Calculations on CsLiO$_{4}$Se (F-43m) with SevenNet-l3i5 (machine-learned potential) (remark: without LO-TO splitting) yield a highest zone-center phonon of 862 cm⁻¹.